Simulation summary

a-SiO2 terminated by OH at an areal density of 4.1 nm⁻², band of the O-H stretch of hydrogen-bonded OH bonded to Si (the 2nd highest in wavenumber of 3 such; one mode per cell) at the reacting site after the step O-H* + SiMe3(NC4H8) → O-SiMe2(NC4H8)* + CH4, slab model with a cell area of 1.5 nm²
functional: rev-vdW-DF2
remark: one small patch, and a learned potential made the glass; the product may have lower forms
mean length of the stretching bonds: 0.997 Å

H-passivated Ge(100)-2×1 surface made up of H–Ge–Ge–H dimers, band of the C-H stretch of CH2 bonded to C and N (the higher in wavenumber of 2 such; one mode per cell) at the reacting site after the step Ge-H* + Hf(NEtMe)4 → Ge-NEtMe* + HfH(NEtMe)3, slab model with a cell area of 1.3 nm²
functional: PBEsol
remark: the product may have lower forms
mean length of the stretching bonds: 1.110 Å

β-Si3N4(0001) functionalized with NH2 at 6.0/nm² and NH at 6.0/nm², band of the C-H stretch of CH2 bonded to C and N (mixed with the C-H stretch of CH3 bonded to N; the lower in wavenumber of 2 such; 4 modes per cell) at the reacting site after the step N-H* + Hf(NEtMe)4 → N-Hf(NEtMe)3* + HNEtMe, slab model with a cell area of 1.5 nm²
functional: r²SCAN+rVV10
remark: the product may have lower forms
mean length of the stretching bonds: 1.108 Å
Cartesian force constant between the bond's two atoms (along the bond): 25.5 eV/Å²

amorphous InGaZnO4 with 6.9 OH per nm², band of the O-H stretch of hydrogen-bonded OH bonded to In and Zr (one mode per cell) at the reacting site before the step O-ZrCl3* + H2O → O-ZrCl2(OH)* + HCl (earlier: ZrCl4 binds at O-H and loses Cl as HCl), 1.2 nm² cell
functional: PBEsol
remark: one small patch, and a learned potential made the glass; other bonds also changed, which the equation doesn't show
mean length of the stretching bonds: 1.094 Å

NH2/H-terminated AlN(10-10) (one NH2 on each surface Al, one H on each surface N), band of the Al-N stretch of NH bonded to Al and Hf (one mode per cell) at the reacting site after the step N-H* + Hf(NMe2)4 → N-Hf(NMe2)3* + HNMe2, slab model with a cell area of 0.9 nm²
functional: PBEsol
remark: the product may have lower forms
mean length of the stretching bonds: 1.825 Å

surface-hydroxylated α-Al2O3(0001) with bridge-bonded OH at an areal density of 15.3 nm⁻², band of the O-H stretch of OH bonded to two Al (3 modes per cell) at the reacting site after the step O-H* + HfI4 → O-HfI3* + HI, slab model with a cell area of 1.4 nm²
functional: rev-vdW-DF2
remark: the product may have lower forms
mean length of the stretching bonds: 0.973 Å

hydroxyl-covered (0001) facet of hexagonal-phase La2O3 (10.0 OH/nm²), band of the O-H stretch of weakly hydrogen-bonded OH bonded to three La (the lower in wavenumber of 2 such; one mode per cell), slab model with a cell area of 1.2 nm²
functional: PBEsol
remark: one of several forms of this termination
mean length of the stretching bonds: 0.983 Å

H-covered Si(001)-2×1, band of the Sn-H stretch of SnH bonded to three Si (one mode per cell) at the reacting site before the step H* + H* → H2(g) (at neighbouring atoms of two dimers in one row (Si-H and Sn-H)), 2.4 nm² cell
functional: PBEsol
mean length of the stretching bonds: 1.721 Å

pristine Ir(111) slab, band of the antisymmetric C-H stretch of CH3 bonded to N (the 2nd highest in wavenumber of 3 such; 8 modes per cell) at the reacting site after the step Hf(NMe2)4 → Hf(NMe2)3* + NMe2*, slab model with a cell area of 1.0 nm²
functional: PBEsol
remark: the product may have lower forms
mean length of the stretching bonds: 1.108 Å

pristine Pt(111) slab, band of the Pt-O stretch of O bonded to Pt and Ru (mixed with the symmetric Pt-O stretch of O bonded to three Pt; 2 modes per cell) at the reacting site after the step RuO4 → RuO3* + O*, slab model with a cell area of 1.1 nm²
functional: PBEsol
remark: the product may have lower forms
mean length of the stretching bonds: 2.022 Å

pristine Al(111) slab, band of the symmetric Ru-C stretch of CH bonded to two C and Ru (one mode per cell) at the reacting site after the step RuCp2 → Ru(C5H5)* + C5H5*, slab model with a cell area of 1.1 nm²
functional: rev-vdW-DF2
remark: the product may have lower forms
mean length of the stretching bonds: 2.264 Å

pristine Ru(0001) slab, band of the antisymmetric Ti-Cl stretch of Cl bonded to Ru and Ti (one mode per cell) at the reacting site after the step TiCl4 → TiCl3* + Cl*, slab model with a cell area of 1.0 nm²
functional: rev-vdW-DF2
remark: the product may have lower forms
mean length of the stretching bonds: 2.337 Å